First-principles data

* ordered SnS0.4Se0.6 [R-3m]: PET-OMat-S (machine-learned potential) ΔEf -0.43 eV atom⁻¹
* TlI-type AgCl [Cmcm]: r2SCAN ΔEf -0.59 eV atom⁻¹ [observed: AgCl (Fm-3m): formation enthalpy = -127 kJ/mol (298.15 K)]